DFT results

formula, space group, theory, calculated band-gap energy [eV]
C4NbTa2Ti, "I-4m2, tetragonal", rev-vdW-DF2, 0.00
AgCuF6, "R-3, rhombohedral", HSE06, 2.55